According to rev-vdW-DF2, Co(CO)3 adsorbed on Co(0001) (remark: a ligand is bound by another atom than usual) has a shortest bond from adsorbate Co to surface Co of 2.36 Å, a shortest bond from adsorbate C to surface Co of 1.83 Å, a longest Co-O bond length within the adsorbate of 2.19 Å, a longest C-O bond length within the adsorbate of 1.24 Å and a Co-C bond length within the adsorbate of 1.91 Å.
According to transition-state theory on optB88-vdW//r2SCAN+rVV10, MoCl5 adsorbed on a full inhibitor layer of 2,2,6,6-tetramethyl-3,5-heptanedione (enol) (bound by Hthd → C11H19O2* + ½ H2; 1.3 per nm²), less one molecule per cell, on clean (110) surface of molybdenum (supercell area of 1.54 nm²) (remark: not checked against measurements; its electronic state is in doubt; with estimated vibrations) has a Arrhenius activation energy of molecular desorption (400 °C) of 6.58 eV, a log10 of the rate constant of molecular desorption in s⁻¹ (250 °C) of -45.3, a log10 of the rate constant of molecular desorption in s⁻¹ (400 °C) of -31.2 and a log10 of the rate constant of molecular desorption in s⁻¹ (550 °C) of -22.2.
According to r2SCAN ΔSCF on r2SCAN+rVV10 geometries, a surface O atom (bonded to Si, and to Hf of the adsorbate; 0.2 Å above the adsorbate-free surface's top heavy atom) beside the adsorbed product of the step O-H* + Hf(MeCp)2Me(OMe) → O-Hf(MeCp)2(OMe)* + CH4 on α-cristobalite SiO$_{2}$(101) surface with 4.9 single silanol groups per nm² (adsorbate coverage of 0.61 per nm²) (remark: its lab check passed, but had no case like this; the product may have lower forms) has a core-level O 1s binding energy (from the vacuum level of the adsorbate-free surface, calibrated to one measured line) of 536.42 eV, a core-level O 1s binding-energy shift (relative to the substrate's own line) of -1.55 eV, an initial-state part of the O 1s shift (relative to the substrate's own line) of -0.79 eV and a final-state (screening) part of the O 1s shift (relative to the substrate's own line) of -0.76 eV.
According to ωB97M-V//r2SCAN+rVV10, the reaction Mo(CO)6 → MoC6O6(NH2)* (in which the surface's Si-N bond parts, with what it took from the surface in brackets) at a full inhibitor layer of trichloro(propyl)silane (bound by Si(nPr)Cl3 + H* → SiC3H7Cl2* + HCl; 2.6 per nm²) on amorphous Si$_{3}$N$_{4}$ film surface with NH$_{2}$ and NH site densities of 4.3 and 4.3 nm⁻², respectively (supercell area of 1.16 nm²) (remark: not checked against measurements; its edge-sharing tetrahedra may be unusually reactive; one patch of a glass that a learned potential made; the slab has a lower form) has a reaction energy (from the separated reactants to the adsorbed products) of 1.40 eV.
According to r2SCAN + T-matrix and Boltzmann transport, Cr$_\text{B}$ in zinc-blende boron phosphide (charge state +1, 2 unpaired electrons, free-carrier scattering neglected, defect concentration 1 × 10²⁰ cm⁻³) (remark: this method missed its lab check on dopants that give free carriers; leaves out scattering by the defect's spin or reorientation) has a lattice thermal conductivity at 200 K of 236 W/(m K), a lattice thermal conductivity at 400 K of 115 W/(m K) and a lattice thermal conductivity at 600 K of 82.7 W/(m K).
At the HISS level, F$_\text{C}$ in 4H-silicon carbide [No. 186] (C k-site, spin moment 0 μB at q = +3, 1 μB at q = +2, not the ground-state structure at q = +3 but a metastable one) (remark: one charge is never the lowest (negative U); such barriers missed their lab check, and real ones can be far lower) shows a classical capture barrier from the configuration-coordinate curves (hole capture at charge +2) of 0.28 eV.
According to r²SCAN, an extra Al atom in amorphous SiBCN with 8% H (charge +3, mean over cells' lowest sites) (remark: the glass is a bond-switching model; the guest binds to a flaw of the glass in some cells) has a Bader charge of Al of 2.50 e and a net spin moment of 0 μB.
At the LAK on r2SCAN geometries level, an O atom (bonded to 1 In, 1 Ga and 1 Zn; 3.56 Å from the defect) at interstitial H (charge +1; as a hydroxyl; nearest metals In at 2.7 Å, In at 2.8 Å, Zn at 2.9 Å, In at 3.2 Å and In at 3.6 Å) in low-density non-crystalline InGaZnO$_{4}$ (mass density 4.75 g/cm³) (remark: such values missed their lab check; a learned potential made the glass; includes a lasting rearrangement of the glass) shows a quadrupole coupling C_Q of ¹⁷O of 4.73 MHz.
At the rev-vdW-DF2//r2SCAN+rVV10 level, the reaction Ni* + 2 Cl* + TMEDA(g) → NiCl2(TMEDA)(g) (TMEDA = tetramethylethylenediamine) at the added Ni atom (originally bonded to 4 Cl) on NiCl$_{2}$(10-14) surface with one added formula unit of NiCl$_{2}$ (cell area 1.44 nm²) (remark: not checked against measurements) shows an overall reaction energy per atom removed of -0.92 eV.
According to r2SCAN+rVV10, rutile-phase TiO$_{2}$ containing 1 Al and 1 Ta in place of Ti atoms per 8 formula units (coherent (110) epitaxy on IrO$_{2}$, most stable of the configurations tested, Cm) (remark: not checked against measurements; for one orientation of the dopants) has a strain energy relative to the stress-free cell of 147.4 meV per formula unit, a mean in-plane stress (positive if tensile) of 9.8 GPa, a strain imposed on the film's plane through the basal lattice constant (positive if tensile) of -2.33 % and a strain imposed on the film's plane through lattice constant c (positive if tensile) of 6.89 %.
According to ωB97X-D3(BJ), the transition state of the gas-phase ligand exchange Ni(CH2CHCH2)Cp + Zn(C2H5)2 → Ni(C2H5)Cp + Zn(CH2CHCH2)(C2H5) (singlet-state reaction) has a magnitude of the imaginary frequency of 122 cm-1, a Ni-Zn distance (additional bond between the two reactants) of 2.42 Å, a Ni-Zn Mayer bond order (additional bond between the two reactants) of 0.24 and a total Hirshfeld charge on the first reactant's atoms of -0.07 e.
At the r²SCAN level, an O vacancy (charge +1; the missing O was bonded to 2 In and 2 Ga; nearest metals In at 1.8 Å, Ga at 2.0 Å, In at 2.3 Å, Ga at 2.8 Å and Ga at 3.4 Å) in amorphous In-Ga-O with In:Ga = 2:1 (remark: not checked against measurements; a learned potential made the glass; it may ionize in a larger cell; this form is never the stable one in HSE06) shows a standard deviation of the whole ESR pattern from In, Ga and H hyperfine splittings of 294.0 mT, a standard deviation of the whole ESR pattern from In, Ga and H hyperfine splittings (without the nucleus that adds most) of 53.1 mT and a participation ratio of the spin (as a share of a cell of about 180 atoms) of 0.068.
At the DD-RSH-CAM level, H$_\text{i}$ in zinc-blende gallium antimonide (remark: an unsure finite-size correction; spin-orbit coupling matters here, and is left out; this method missed its lab check) shows a transition level above valence band (+1/-1) of 0.38 eV and a transition level below conduction band (+1/-1) of 0.63 eV.
According to ωB97M-V/C-PCM//B3LYP-D4, the Si–N bond-breaking reaction between OH⁻ and Si(OH)$_{2}$-NH in the Si3N4 model ring Si(OH)$_{2}$NH(SiH$_{2}$NH)$_{2}$ under aqueous conditions (1 M etchant, 3 more waters treated explicitly, associative channel) (remark: this method missed its lab check; the change with temperature is unreliable; ωB97M-V's Si-N barriers are far below those from measured etch rates) has a log10 of the Eyring rate per bond in s⁻¹ (80 °C, 1 mol/L of etchant) of 3.7.
According to HSE06, Co$_\text{Ge}$ in α-germanium (total magnetic moment 1 μB for q = 0 and 2 μB for q = -1) (remark: may be a broken-symmetry spin state; depends on the cell's size) has a mass-weighted displacement ΔQ between the charge states (0/-1) of 1.67 amu^½ Å and a largest displacement of an atom between the charge states (0/-1) of 0.06 Å.
According to r2SCAN+rVV10 in VASP, NH3 adsorbed on AlN(0001), with NH2 on three in four of the top Al atoms and NH3 on the rest (coverage 1.00 per nm², intact) (remark: not checked against measurements; the slab has an unscreened polarization field) has an adsorption energy (negative if bound) of -0.26 eV.